DFT results

fluorinated (-111)-oriented slab of monoclinic ZrO2 with 18.0 × 10¹⁴ fluorine atoms per cm², reaction ZrH* + F* + H2(g) → ZrH2* + HF(g) at a top Zr atom (originally bonded to 6 F; already out on the surface, 6.4 Å from its lattice site), reconstructed surface, 1.33 nm² cell by RPBE//r2SCAN+rVV10 (remark: not checked against measurements; includes a rearrangement of the surface; the surface has many rebuilt forms, and lower ones may exist; the surface is metastable, as it has a lower form) → ΔE of ligand uptake 1.38 eV
HfF4(-111), reaction Hf(OCH3)2* + F* + Si(CH3)3(OCH3)(g) → Hf(OCH3)3* + SiF(CH3)3(g) at a top Hf atom (originally bonded to 6 F), periodic surface cell, 1.78 nm² in area by ωB97M-V//r2SCAN+rVV10 (remark: not checked against measurements; a state may be metastable) → ΔE of ligand uptake -0.24 eV
fluorinated (0001)-oriented alpha-phase Al2O3, fluorine areal density 10.2×10¹⁴ cm⁻², reaction Al* + F* + CF3COOH(g) → Al(CF3COO)* + HF(g) at a top Al atom (originally bonded to 3 F and 3 O), reconstructed surface, 1.37 nm² cell by ωB97M-V//r2SCAN+rVV10 (remark: not checked against measurements; the surface has many rebuilt forms, and lower ones may exist) → ΔE of ligand uptake -1.02 eV
five-coordinate site of α-AlF3(01-12), reaction Al(dmae)* + F* + Hdmae(g) → Al(dmae)2* + HF(g) (dmae = 2-dimethylaminoethoxide) at a top Al atom (originally bonded to 5 F), periodic surface cell, 1.92 nm² in area by r2SCAN+rVV10 (remark: not checked against measurements; a state may be metastable) → ΔE of ligand uptake -0.42 eV